H-covered Si(001)-2×1, strained by +1.5% in its plane, neutral Bi atom on Si's site, 2.44 nm² cell | r2SCAN+rVV10 | mean distance from bismuth in the sixth atomic layer to its bonded host neighbours: 2.65 angstrom | mean Bi–host bond length at a layer-9 site: 2.65 angstrom | mean bond length of Bi to its host neighbors in the outermost layer, with that site's H taken off: 2.72 angstrom